Calculated properties

r2SCAN meta-GGA run on Be5Au/6H-SiC(000-1) interface finished: specific interfacial energy = 1.40 J m⁻²
r2SCAN meta-GGA run on Sc5Si3/diamond(111) interface finished: specific interfacial energy = 2.91 J m⁻²
r2SCAN meta-GGA run on Cr3Ga/Si(100) interface finished: specific interfacial energy = 1.30 J m⁻²
r2SCAN meta-GGA run on YAg/ZnO(0001) interface finished: specific interfacial energy = -5.48 J m⁻²